Simulation summary

At the HSE06 on r2SCAN+rVV10 geometries level, monoclinic (P21/c) ZrO2 with Ca on 9.38% of the cation sites and compensating vacancies on 4.69% of the O sites (stress-free, one quasi-random Zr29Ca3O61 cell) (remark: not checked against measurements) shows a theoretical band gap (counting any defect levels) of 5.2 eV.

At the GGA-PBEsol level, TiO₂ in the anatase structure (epitaxial (101) film, -1% in-plane biaxial strain, C2/m symmetry) (remark: not checked against measurements) shows a theoretical band gap of 2.1 eV.